Computed values

At the r2SCAN+rVV10 level, 1,2,4-triazole adsorbed on W(110), with half a layer of O in threefold hollows (2×1) (molecularly adsorbed at 0.88 per nm²) (remark: at best metastable, as a reacted form is lower in r2SCAN+rVV10) shows a shortest adsorbate–surface N–W distance of 2.25 Å, a min. d(H···O), H-bond with the adsorbed molecule's N-H as the donor of 1.83 Å, a largest change in d(N–H) from the free to the adsorbed molecule of 0.019 Å, a largest change in d(C–N) from the free to the adsorbed molecule of -0.017 Å and a largest N-N bond length change, adsorbed minus free molecule of 0.005 Å.